First-principles data

Ir(111), with a quarter layer of O in fcc hollows (2×2), surface Ir atom (bonded to 9 Ir, and to Co of the adsorbate; 1.2 Å below the adsorbate-free surface's top heavy atom) beside intact adsorbed CoCp(CO)2, coverage 0.98 per nm²
functional: PBEsol ΔSCF on r2SCAN+rVV10 geometries
remark: its lab check passed, but had no case like this; at best metastable, as a reacted form is lower; a bond of the surface opens
Ir 4f7/2 core-level binding energy relative to E_F (calibrated against one experimental peak): 60.32 eV
Ir 4f7/2 core-level shift with respect to the substrate line: -0.49 eV